Relaxed structures from a DFT study of Al(CH3)3 adsorbed on Al-terminated Al3Ti(110) precovered with 3.6 N(CH3)2 per nm²

They can include metastable forms and reference structures, such as a clean host or a free molecule. Learned potentials proposed many of the starting structures, and made any amorphous part.

A slab (Al67C13H39N5Ti18), relaxed in rev-vdW-DF2 with the first 48 atoms held:
142
Lattice="10.842 0 0 -2.7105 12.9145 0 0 0 27.5" pbc="T T F"
Al 1.355 2.152 6
Al 4.066 2.152 6
Al 6.776 2.152 6
Al 9.487 2.152 6
Al -1.355 6.457 6
Al 1.355 6.457 6
Al 4.066 6.457 6
Al 6.776 6.457 6
Al -1.355 10.762 6
Al 1.355 10.762 6
Al 4.066 10.762 6
Al 6.776 10.762 6
Al 0 0 7.355
Ti 2.711 0 7.355
Al 5.421 0 7.355
Ti 8.132 0 7.355
Ti 0 4.305 7.355
Al 2.71 4.305 7.355
Ti 5.421 4.305 7.355
Al 8.132 4.305 7.355
Al 0 8.61 7.355
Ti 2.711 8.61 7.355
Al 5.421 8.61 7.355
Ti 8.131 8.61 7.355
Al 1.355 2.152 8.71
Al 4.066 2.152 8.71
Al 6.776 2.152 8.71
Al 9.487 2.152 8.71
Al -1.355 6.457 8.71
Al 1.355 6.457 8.71
Al 4.066 6.457 8.71
Al 6.776 6.457 8.71
Al -1.355 10.762 8.71
Al 1.355 10.762 8.71
Al 4.066 10.762 8.71
Al 6.776 10.762 8.71
Ti 0 0 10.066
Al 2.711 0 10.066
Ti 5.421 0 10.066
Al 8.132 0 10.066
Al 0 4.305 10.066
Ti 2.71 4.305 10.066
Al 5.421 4.305 10.066
Ti 8.132 4.305 10.066
Ti 0 8.61 10.066
Al 2.711 8.61 10.066
Ti 5.421 8.61 10.066
Al 8.131 8.61 10.066
Al 1.362 2.157 11.426
Al 4.06 2.159 11.417
Al 6.783 2.16 11.419
Al 9.479 2.16 11.429
Al -1.346 6.465 11.424
Al 1.348 6.465 11.417
Al 4.072 6.467 11.415
Al 6.769 6.468 11.423
Al -1.366 10.765 11.409
Al 1.353 10.763 11.396
Al 4.069 10.764 11.396
Al 6.788 10.766 11.408
Ti 0.001 4.27 12.733
Ti 5.423 4.299 12.711
Ti 8.133 8.581 12.708
Ti 0.006 12.866 12.717
Ti 5.417 12.869 12.72
Ti 2.711 8.608 12.758
Al 2.708 4.298 12.927
Al 8.136 4.322 12.944
Al -0.009 8.609 12.88
Al 5.431 8.612 12.876
Al 8.132 12.906 12.919
Al 5.422 0.013 13.021
Al 1.366 10.747 14.036
Al 4.056 10.75 14.037
Al 4.097 2.205 14.11
Al 6.749 2.213 14.112
Al 1.376 6.488 14.12
Al 4.048 6.489 14.117
Al -1.344 10.767 14.123
Al 6.766 10.768 14.121
Al 1.35 2.15 14.15
Al 9.492 2.159 14.153
Al -1.358 6.524 14.158
Al 6.778 6.526 14.158
N 2.76 2.14 15.616
N 8.083 2.165 15.623
N 0.049 6.587 15.631
N 5.37 6.609 15.63
N 8.131 10.825 15.624
H 2.835 0.021 15.786
H 8.003 0.048 15.802
H 5.313 8.724 15.839
H -0.004 0.022 15.894
H 0.109 8.701 15.854
H 8.133 8.72 15.931
H 2.696 4.226 15.989
H 8.148 4.256 15.982
H -0.007 4.489 15.952
H 5.426 4.516 15.968
C 2.924 0.916 16.419
C 7.921 0.946 16.433
C 2.746 3.28 16.546
C 8.098 3.312 16.545
C 0.036 5.423 16.534
C 5.382 5.454 16.544
C 0.188 7.792 16.467
C 5.226 7.819 16.457
C 8.134 9.65 16.52
C 8.127 12.014 16.495
H 3.923 0.907 16.899
H 6.925 0.942 16.92
H 4.235 7.835 16.948
H 1.175 7.803 16.968
H -1.827 12.009 17.148
H 7.232 12.007 17.141
H 2.166 0.873 17.221
H 8.685 0.903 17.23
H 1.873 3.214 17.221
H 3.658 3.28 17.17
H 7.185 3.317 17.169
H 8.97 3.251 17.221
H 0.946 5.412 17.162
H 4.473 5.449 17.171
H -0.838 5.469 17.209
H 6.257 5.506 17.218
H -0.594 7.815 17.247
H 6.001 7.845 17.243
H -1.814 9.669 17.167
H 7.244 9.669 17.171
H 0.864 10.825 17.177
H 4.545 10.835 17.159
C 1.009 10.908 18.27
C 4.406 10.906 18.254
H 4.413 9.869 18.631
H 1.001 9.875 18.658
H 0.132 11.432 18.683
H 5.285 11.423 18.668
Al 2.71 11.814 18.664
H 6.328 1.236 19.385
H 4.545 1.255 19.363
C 5.427 0.638 19.591
H 5.411 0.462 20.682

A slab (Al67C13H39N5Ti18), relaxed in rev-vdW-DF2 with the first 48 atoms held:
142
Lattice="10.842 0 0 -2.7105 12.9145 0 0 0 27.5" pbc="T T F"
Al 1.355 2.152 6
Al 4.066 2.152 6
Al 6.776 2.152 6
Al 9.487 2.152 6
Al -1.355 6.457 6
Al 1.355 6.457 6
Al 4.066 6.457 6
Al 6.776 6.457 6
Al -1.355 10.762 6
Al 1.355 10.762 6
Al 4.066 10.762 6
Al 6.776 10.762 6
Al 0 0 7.355
Ti 2.711 0 7.355
Al 5.421 0 7.355
Ti 8.132 0 7.355
Ti 0 4.305 7.355
Al 2.71 4.305 7.355
Ti 5.421 4.305 7.355
Al 8.132 4.305 7.355
Al 0 8.61 7.355
Ti 2.711 8.61 7.355
Al 5.421 8.61 7.355
Ti 8.131 8.61 7.355
Al 1.355 2.152 8.71
Al 4.066 2.152 8.71
Al 6.776 2.152 8.71
Al 9.487 2.152 8.71
Al -1.355 6.457 8.71
Al 1.355 6.457 8.71
Al 4.066 6.457 8.71
Al 6.776 6.457 8.71
Al -1.355 10.762 8.71
Al 1.355 10.762 8.71
Al 4.066 10.762 8.71
Al 6.776 10.762 8.71
Ti 0 0 10.066
Al 2.711 0 10.066
Ti 5.421 0 10.066
Al 8.132 0 10.066
Al 0 4.305 10.066
Ti 2.71 4.305 10.066
Al 5.421 4.305 10.066
Ti 8.132 4.305 10.066
Ti 0 8.61 10.066
Al 2.711 8.61 10.066
Ti 5.421 8.61 10.066
Al 8.131 8.61 10.066
Al 9.511 2.138 11.344
Al 1.371 10.766 11.296
Al 6.778 10.753 11.344
Al 1.386 2.153 11.415
Al 4.065 2.163 11.364
Al 9.486 6.449 11.403
Al 6.733 6.465 11.391
Al 6.801 2.155 11.468
Al 1.355 6.48 11.495
Al 4.036 6.481 11.483
Al -1.338 10.729 11.479
Al 4.08 10.767 11.472
Ti 8.205 -0.001 12.744
Ti 0.008 4.267 12.699
Ti 5.389 4.266 12.725
Ti 8.109 8.594 12.735
Ti 0.034 12.862 12.681
Ti 2.69 8.67 12.751
Al 5.456 0.049 12.942
Al 2.704 4.311 12.902
Al 5.367 8.614 12.913
Al -2.614 12.865 12.936
Al 8.085 4.258 12.983
Al -0.017 8.527 12.962
Al 1.318 10.794 13.838
Al 9.555 2.25 13.908
Al 6.837 10.651 13.906
Al 4.094 2.162 14.014
Al 6.783 6.466 14.038
Al 1.356 2.14 14.098
Al 9.359 6.436 14.083
Al 4.084 10.96 14.303
Al 6.808 2.09 14.36
Al 1.133 6.255 14.393
Al 4.112 6.361 14.355
Al -1.351 10.651 14.428
H 2.917 8.779 14.913
Al 9.032 0.02 15.212
N 2.78 2.053 15.52
N 2.585 6.77 15.639
H -0.011 12.859 15.605
N -0.43 6.232 15.744
N 5.658 6.499 15.67
H 5.719 4.394 15.849
C 2.614 8.23 15.832
H -0.365 4.106 15.862
H 2.941 4.099 15.878
H 5.68 8.6 15.957
H -0.642 8.307 16.156
H 1.64 8.63 16.154
C 2.811 0.797 16.286
N -1.268 10.573 16.295
C 3.914 11.06 16.332
C 6.755 2.114 16.4
C 2.839 3.173 16.455
C -0.668 4.969 16.471
C 5.934 5.282 16.458
C 5.864 7.679 16.528
H 0.794 11.001 16.48
H 3.372 8.506 16.578
H 7.525 10.149 16.578
H 3.915 12.12 16.633
H 9.101 4.852 16.719
C -0.696 7.34 16.675
H 2.975 10.64 16.724
H 3.767 0.696 16.832
H 5.768 2.425 16.776
H 7.498 2.821 16.806
H 6.997 5.241 16.761
H 6.965 1.135 16.854
H 6.905 7.71 16.898
H 4.744 10.57 16.869
H 1.983 0.768 17.018
C 2.519 6.204 17.018
C 9.621 0.311 17.079
H 3.707 3.085 17.134
H 1.925 3.219 17.076
H 1.907 5.304 17.061
H 9.126 7.24 17.092
C -0.077 10.728 17.099
H 10.699 0.108 17.156
C 8.459 10.235 17.156
H 9.442 1.358 17.367
H -0.108 4.955 17.424
H 5.328 5.244 17.38
H 3.519 5.974 17.41
H 5.195 7.657 17.407
H 0.004 7.331 17.528
H 0.187 9.795 17.645
H 2.061 6.94 17.696
H 8.617 9.273 17.688
H 6.382 12.578 17.794
H 8.302 11.001 17.941
H -0.198 11.511 17.877

A slab (Al67C13H39N5Ti18), relaxed in rev-vdW-DF2 with the first 48 atoms held:
142
Lattice="10.842 0 0 -2.7105 12.9145 0 0 0 27.5" pbc="T T F"
Al 1.355 2.152 6
Al 4.066 2.152 6
Al 6.776 2.152 6
Al 9.487 2.152 6
Al -1.355 6.457 6
Al 1.355 6.457 6
Al 4.066 6.457 6
Al 6.776 6.457 6
Al -1.355 10.762 6
Al 1.355 10.762 6
Al 4.066 10.762 6
Al 6.776 10.762 6
Al 0 0 7.355
Ti 2.711 0 7.355
Al 5.421 0 7.355
Ti 8.132 0 7.355
Ti 0 4.305 7.355
Al 2.71 4.305 7.355
Ti 5.421 4.305 7.355
Al 8.132 4.305 7.355
Al 0 8.61 7.355
Ti 2.711 8.61 7.355
Al 5.421 8.61 7.355
Ti 8.131 8.61 7.355
Al 1.355 2.152 8.71
Al 4.066 2.152 8.71
Al 6.776 2.152 8.71
Al 9.487 2.152 8.71
Al -1.355 6.457 8.71
Al 1.355 6.457 8.71
Al 4.066 6.457 8.71
Al 6.776 6.457 8.71
Al -1.355 10.762 8.71
Al 1.355 10.762 8.71
Al 4.066 10.762 8.71
Al 6.776 10.762 8.71
Ti 0 0 10.066
Al 2.711 0 10.066
Ti 5.421 0 10.066
Al 8.132 0 10.066
Al 0 4.305 10.066
Ti 2.71 4.305 10.066
Al 5.421 4.305 10.066
Ti 8.132 4.305 10.066
Ti 0 8.61 10.066
Al 2.711 8.61 10.066
Ti 5.421 8.61 10.066
Al 8.131 8.61 10.066
Al 1.362 2.158 11.423
Al 4.06 2.159 11.416
Al 6.783 2.16 11.421
Al 9.479 2.16 11.431
Al -1.346 6.465 11.425
Al 1.348 6.465 11.417
Al 4.072 6.468 11.416
Al 6.77 6.468 11.424
Al -1.366 10.765 11.407
Al 1.352 10.763 11.394
Al 4.069 10.764 11.398
Al 6.787 10.766 11.407
Ti 0.001 4.271 12.734
Ti 5.423 4.301 12.713
Ti 8.133 8.581 12.708
Ti 0.006 12.867 12.717
Ti 5.417 12.867 12.72
Ti 2.711 8.61 12.757
Al 2.708 4.301 12.929
Al 8.136 4.322 12.947
Al -0.009 8.609 12.879
Al 5.431 8.612 12.875
Al 8.131 12.905 12.919
Al 5.422 0.012 13.022
Al 1.366 10.746 14.035
Al 4.056 10.749 14.041
Al 1.348 2.152 14.142
Al 4.097 2.209 14.106
Al 6.749 2.212 14.116
Al 1.376 6.49 14.122
Al 4.047 6.494 14.12
Al -1.344 10.767 14.118
Al 6.767 10.765 14.119
Al 9.491 2.159 14.157
Al -1.357 6.527 14.161
Al 6.777 6.527 14.161
N 2.761 2.14 15.615
N 8.082 2.158 15.623
N 0.052 6.595 15.635
N 5.367 6.616 15.636
N 8.133 10.82 15.624
H 2.841 0.017 15.76
H 8.014 0.039 15.802
H 5.316 8.731 15.847
H 10.835 0.016 15.901
H 0.122 8.709 15.857
H 8.143 8.715 15.927
H 2.685 4.221 16.001
H 8.145 4.249 15.985
H -0.011 4.497 15.957
H 5.418 4.523 15.971
C 2.909 0.908 16.403
C 7.923 0.934 16.435
C 8.095 3.305 16.547
C 0.035 5.431 16.539
C 5.375 5.459 16.548
C 0.199 7.801 16.471
C 5.228 7.827 16.465
C 8.142 9.646 16.516
C 8.128 12.006 16.498
C 2.736 3.272 16.554
H 3.916 0.893 16.882
H 6.928 0.918 16.919
H 1.186 7.809 16.97
H 4.238 7.847 16.96
H -1.824 12 17.149
H 7.237 11.997 17.149
H 2.133 0.855 17.186
H 8.689 0.898 17.23
H 1.859 3.199 17.224
H 8.968 3.244 17.223
H 3.645 3.275 17.182
H 7.184 3.308 17.171
H 0.944 5.418 17.168
H -0.84 5.479 17.213
H 4.465 5.456 17.175
H 6.249 5.507 17.224
H 6.005 7.847 17.249
H -1.805 9.666 17.163
H 7.255 9.659 17.172
H -0.582 7.825 17.252
H 2.52 11.225 17.406
H 0.807 10.773 17.541
C 1.686 11.108 18.118
H 1.956 10.274 18.791
H 5.325 2.059 18.972
Al 1.315 12.746 19.144
H 6.458 0.758 19.374
H -1.248 12.394 19.529
C 5.442 1.135 19.566
H 1.928 1.161 19.888
C 2.255 0.11 19.962
H 5.392 1.444 20.623
H -0.417 12.793 21.041

A slab (Al67C13H39N5Ti18), relaxed in rev-vdW-DF2 with the first 48 atoms held:
142
Lattice="10.842 0 0 -2.7105 12.9145 0 0 0 27.5" pbc="T T F"
Al 1.355 2.152 6
Al 4.066 2.152 6
Al 6.776 2.152 6
Al 9.487 2.152 6
Al -1.355 6.457 6
Al 1.355 6.457 6
Al 4.066 6.457 6
Al 6.776 6.457 6
Al -1.355 10.762 6
Al 1.355 10.762 6
Al 4.066 10.762 6
Al 6.776 10.762 6
Al 0 0 7.355
Ti 2.711 0 7.355
Al 5.421 0 7.355
Ti 8.132 0 7.355
Ti 0 4.305 7.355
Al 2.71 4.305 7.355
Ti 5.421 4.305 7.355
Al 8.132 4.305 7.355
Al 0 8.61 7.355
Ti 2.711 8.61 7.355
Al 5.421 8.61 7.355
Ti 8.131 8.61 7.355
Al 1.355 2.152 8.71
Al 4.066 2.152 8.71
Al 6.776 2.152 8.71
Al 9.487 2.152 8.71
Al -1.355 6.457 8.71
Al 1.355 6.457 8.71
Al 4.066 6.457 8.71
Al 6.776 6.457 8.71
Al -1.355 10.762 8.71
Al 1.355 10.762 8.71
Al 4.066 10.762 8.71
Al 6.776 10.762 8.71
Ti 0 0 10.066
Al 2.711 0 10.066
Ti 5.421 0 10.066
Al 8.132 0 10.066
Al 0 4.305 10.066
Ti 2.71 4.305 10.066
Al 5.421 4.305 10.066
Ti 8.132 4.305 10.066
Ti 0 8.61 10.066
Al 2.711 8.61 10.066
Ti 5.421 8.61 10.066
Al 8.131 8.61 10.066
Al 4.083 2.149 11.311
Al 9.497 2.15 11.349
Al 1.368 10.774 11.308
Al 9.444 6.445 11.384
Al 1.349 6.469 11.382
Al 6.791 10.76 11.361
Al 1.371 2.162 11.48
Al 6.794 2.153 11.464
Al 4.055 6.443 11.495
Al 6.741 6.448 11.485
Al -1.342 10.753 11.483
Al 4.085 10.767 11.466
Ti 2.752 0.014 12.742
Ti 8.188 0.006 12.742
Ti 5.397 4.246 12.727
Ti -0.016 4.296 12.725
Ti 8.109 8.626 12.719
Ti 2.685 8.676 12.709
Al 0.076 0.004 12.941
Al 5.471 0.015 12.937
Al 2.704 4.318 12.927
Al 8.079 4.271 12.915
Al 5.387 8.67 12.945
Al -0.028 8.661 12.986
Al 4.04 2.142 13.885
Al 9.559 2.248 13.919
Al 6.878 10.688 13.949
Al 1.358 10.807 13.876
Al -1.302 6.443 14.019
Al 1.264 6.396 14.009
Al 6.756 2.114 14.33
Al 6.892 6.454 14.323
Al 3.918 6.621 14.329
Al 4.059 10.812 14.345
Al 1.374 2.056 14.434
Al -1.293 10.912 14.481
Al 8.749 0.017 15.252
N 2.35 6.549 15.634
N 5.402 6.497 15.616
H 5.128 4.392 15.704
N 8.457 6.316 15.651
H 2.204 8.665 15.705
H 8.514 4.21 15.92
H 8.4 8.417 15.922
H 5.659 8.567 16.036
H 2.381 4.464 16.088
H 3.365 0.976 16.302
N 1.545 2.054 16.28
C 1.988 7.793 16.339
N -1.057 10.818 16.323
H 1.017 11.264 16.29
C 6.517 2.049 16.354
C 5.342 5.231 16.385
C 3.974 10.826 16.381
C 8.752 5.13 16.472
C 2.093 5.422 16.546
C 8.709 7.516 16.469
H 5.561 2.515 16.637
C 5.442 7.63 16.569
H 0.908 7.809 16.575
H 6.476 1.013 16.726
H -0.279 3.009 16.724
H -1.019 5.102 16.738
H -1.058 7.62 16.708
H 3.209 10.125 16.743
H 1.015 5.374 16.782
H 3.684 11.823 16.752
H 7.313 2.564 16.915
H 6.292 5.029 16.896
H 7.777 10.423 16.851
H 4.921 10.556 16.874
C 2.696 1.526 16.983
C 0.227 10.925 16.985
H 4.553 5.274 17.149
H 4.481 7.737 17.093
C 9.232 0.121 17.156
H 10.327 0.11 17.23
C 0.618 2.628 17.233
H 6.218 7.467 17.331
H 2.535 7.887 17.294
C -2.075 10.551 17.317
H 8.178 5.145 17.415
H 8.167 7.46 17.427
H 0.554 9.959 17.425
H 3.289 2.329 17.477
H 2.629 5.553 17.502
H 8.864 1.054 17.604
H 6.122 12.194 17.737
H 2.386 0.827 17.786
H 1.074 3.459 17.81
H 0.198 11.657 17.817
H -1.846 9.639 17.909
H 0.297 1.88 17.982
H -2.152 11.379 18.049

A slab (Al67C13H39N5Ti18), relaxed in rev-vdW-DF2 with the first 48 atoms held:
142
Lattice="10.842 0 0 -2.7105 12.9145 0 0 0 27.5" pbc="T T F"
Al 1.355 2.152 6
Al 4.066 2.152 6
Al 6.776 2.152 6
Al 9.487 2.152 6
Al -1.355 6.457 6
Al 1.355 6.457 6
Al 4.066 6.457 6
Al 6.776 6.457 6
Al -1.355 10.762 6
Al 1.355 10.762 6
Al 4.066 10.762 6
Al 6.776 10.762 6
Al 0 0 7.355
Ti 2.711 0 7.355
Al 5.421 0 7.355
Ti 8.132 0 7.355
Ti 0 4.305 7.355
Al 2.71 4.305 7.355
Ti 5.421 4.305 7.355
Al 8.132 4.305 7.355
Al 0 8.61 7.355
Ti 2.711 8.61 7.355
Al 5.421 8.61 7.355
Ti 8.131 8.61 7.355
Al 1.355 2.152 8.71
Al 4.066 2.152 8.71
Al 6.776 2.152 8.71
Al 9.487 2.152 8.71
Al -1.355 6.457 8.71
Al 1.355 6.457 8.71
Al 4.066 6.457 8.71
Al 6.776 6.457 8.71
Al -1.355 10.762 8.71
Al 1.355 10.762 8.71
Al 4.066 10.762 8.71
Al 6.776 10.762 8.71
Ti 0 0 10.066
Al 2.711 0 10.066
Ti 5.421 0 10.066
Al 8.132 0 10.066
Al 0 4.305 10.066
Ti 2.71 4.305 10.066
Al 5.421 4.305 10.066
Ti 8.132 4.305 10.066
Ti 0 8.61 10.066
Al 2.711 8.61 10.066
Ti 5.421 8.61 10.066
Al 8.131 8.61 10.066
Al 1.362 2.157 11.426
Al 4.06 2.159 11.417
Al 6.783 2.16 11.419
Al 9.479 2.16 11.429
Al -1.345 6.465 11.424
Al 1.349 6.465 11.417
Al 4.072 6.467 11.415
Al 6.77 6.468 11.423
Al -1.366 10.765 11.409
Al 1.353 10.763 11.396
Al 4.07 10.764 11.397
Al 6.788 10.766 11.409
Ti 0.001 4.27 12.733
Ti 5.423 4.299 12.711
Ti 8.133 8.581 12.708
Ti 0.007 12.866 12.717
Ti 5.417 12.869 12.72
Ti 2.712 8.608 12.758
Al 2.709 4.298 12.927
Al 8.136 4.322 12.945
Al -0.008 8.61 12.879
Al 5.432 8.613 12.876
Al -2.71 12.906 12.919
Al 5.422 0.013 13.021
Al 1.367 10.747 14.036
Al 4.057 10.75 14.037
Al 4.098 2.205 14.11
Al 6.75 2.213 14.113
Al 1.377 6.488 14.12
Al 4.048 6.49 14.117
Al -1.343 10.767 14.122
Al 6.768 10.768 14.122
Al 1.351 2.149 14.151
Al 9.492 2.159 14.153
Al -1.357 6.524 14.158
Al 6.779 6.526 14.158
N 2.762 2.14 15.616
N 8.084 2.166 15.623
N 0.051 6.588 15.632
N 5.371 6.609 15.63
N 8.133 10.825 15.624
H 2.839 0.021 15.785
H 8.005 0.048 15.804
H 5.316 8.724 15.838
H 0 0.023 15.894
H 0.112 8.701 15.855
H 8.137 8.72 15.931
H 2.696 4.226 15.989
H 8.149 4.257 15.982
H -0.006 4.49 15.952
H 5.426 4.517 15.969
C 2.928 0.916 16.419
C 7.924 0.946 16.435
C 2.747 3.279 16.547
C 8.099 3.313 16.545
C 0.038 5.423 16.534
C 5.383 5.454 16.544
C 0.19 7.793 16.468
C 5.229 7.82 16.457
C 8.138 9.651 16.52
C 8.13 12.015 16.495
H 3.929 0.907 16.897
H 6.929 0.943 16.924
H 4.237 7.837 16.948
H 1.177 7.803 16.969
H -1.822 12.009 17.147
H 7.237 12.008 17.142
H 2.172 0.871 17.223
H 8.69 0.904 17.23
H 1.875 3.213 17.222
H 3.66 3.28 17.169
H 7.187 3.318 17.169
H 8.972 3.252 17.221
H 0.948 5.412 17.162
H -0.836 5.469 17.21
H 4.473 5.451 17.171
H 6.257 5.506 17.219
H -0.591 7.816 17.247
H 6.004 7.845 17.243
H -1.809 9.671 17.166
H 7.249 9.669 17.173
H 0.883 10.834 17.183
H 4.565 10.834 17.172
C 1.025 10.919 18.276
C 4.422 10.905 18.267
H 4.424 9.868 18.643
H 1.012 9.888 18.668
H 0.149 11.447 18.685
H 5.303 11.418 18.684
Al 2.729 11.819 18.672
H 4.585 1.277 19.343
H 6.367 1.227 19.416
C 5.45 0.644 19.597
H 5.398 0.471 20.688

A slab (Al67C13H39N5Ti18), relaxed in rev-vdW-DF2 with the first 48 atoms held:
142
Lattice="10.842 0 0 -2.7105 12.9145 0 0 0 30" pbc="T T F"
Al 1.355 2.152 6
Al 4.066 2.152 6
Al 6.776 2.152 6
Al 9.487 2.152 6
Al -1.355 6.457 6
Al 1.355 6.457 6
Al 4.066 6.457 6
Al 6.776 6.457 6
Al -1.355 10.762 6
Al 1.355 10.762 6
Al 4.066 10.762 6
Al 6.776 10.762 6
Al 0 0 7.355
Ti 2.711 0 7.355
Al 5.421 0 7.355
Ti 8.132 0 7.355
Ti 0 4.305 7.355
Al 2.71 4.305 7.355
Ti 5.421 4.305 7.355
Al 8.132 4.305 7.355
Al 0 8.61 7.355
Ti 2.711 8.61 7.355
Al 5.421 8.61 7.355
Ti 8.131 8.61 7.355
Al 1.355 2.152 8.71
Al 4.066 2.152 8.71
Al 6.776 2.152 8.71
Al 9.487 2.152 8.71
Al -1.355 6.457 8.71
Al 1.355 6.457 8.71
Al 4.066 6.457 8.71
Al 6.776 6.457 8.71
Al -1.355 10.762 8.71
Al 1.355 10.762 8.71
Al 4.066 10.762 8.71
Al 6.776 10.762 8.71
Ti 0 0 10.066
Al 2.711 0 10.066
Ti 5.421 0 10.066
Al 8.132 0 10.066
Al 0 4.305 10.066
Ti 2.71 4.305 10.066
Al 5.421 4.305 10.066
Ti 8.132 4.305 10.066
Ti 0 8.61 10.066
Al 2.711 8.61 10.066
Ti 5.421 8.61 10.066
Al 8.131 8.61 10.066
Al 1.361 2.162 11.417
Al 4.06 2.163 11.424
Al 6.785 2.16 11.425
Al 9.48 2.159 11.42
Al 1.359 6.46 11.4
Al 4.078 6.462 11.408
Al 6.765 6.461 11.408
Al 9.485 6.46 11.399
Al -1.362 10.768 11.419
Al 1.362 10.77 11.42
Al 4.059 10.77 11.432
Al 6.782 10.768 11.429
Ti 5.422 4.279 12.713
Ti 2.709 8.567 12.722
Ti 8.134 8.564 12.72
Ti 0.001 12.907 12.721
Ti 5.422 12.882 12.741
Ti 0 4.309 12.762
Al 5.425 0.018 12.942
Al 2.721 4.315 12.873
Al 8.122 4.31 12.877
Al 5.421 8.605 12.918
Al 8.13 12.91 12.93
Al 0.001 8.62 13.004
Al -1.349 6.444 14.045
Al 1.344 6.449 14.046
Al 1.338 2.201 14.119
Al 9.507 2.196 14.122
Al 4.056 6.472 14.122
Al 6.782 6.469 14.122
Al -1.328 10.807 14.115
Al 1.332 10.821 14.116
Al 4.065 2.227 14.158
Al 6.775 2.224 14.159
Al 4.069 10.773 14.16
Al 6.774 10.765 14.159
N 2.658 2.33 15.639
N 8.182 2.299 15.639
N 5.419 6.53 15.632
N 2.66 10.788 15.632
N 8.186 10.751 15.63
H 2.632 4.445 15.849
H 8.24 8.631 15.811
H 2.58 8.67 15.832
H 5.423 4.424 15.934
H 8.213 4.412 15.869
H 5.411 8.639 15.913
H 2.696 0.238 15.974
H 8.142 0.2 15.952
H 8.138 12.838 15.995
H 2.717 12.882 15.977
C 8.338 9.527 16.442
C 8.182 1.131 16.537
C 2.524 3.541 16.465
C 8.311 3.502 16.479
C 5.425 5.355 16.523
C 5.409 7.713 16.509
C 2.5 9.573 16.455
C 2.672 11.941 16.546
C 2.659 1.174 16.55
C 8.181 11.893 16.556
H 1.528 3.574 16.947
H -1.507 9.502 16.925
H 1.508 9.567 16.947
H 9.301 3.526 16.972
H 9.095 1.125 17.16
H 1.747 1.177 17.175
H 3.532 1.218 17.227
H 7.311 1.168 17.216
H 4.539 5.371 17.18
H 6.32 5.372 17.169
H 4.512 7.702 17.152
H 6.295 7.707 17.167
H 3.271 9.539 17.246
H 7.572 9.498 17.237
H 7.308 11.838 17.232
H -1.749 11.889 17.178
H 1.761 11.947 17.171
H 3.546 11.889 17.221
H 7.534 3.508 17.263
H 3.292 3.552 17.259
H 1.296 6.34 18.708
H 0.609 7.96 18.741
C 1.101 7.202 19.373
H 8.593 6.343 19.576
H 2.084 7.597 19.675
C 8.855 6.624 20.609
H 8.433 7.632 20.77
Al -0.038 6.652 20.881
H 8.321 5.947 21.294
C 0.738 6.109 22.604
H 0.783 5.007 22.661
H 1.764 6.476 22.756
H 0.129 6.434 23.463
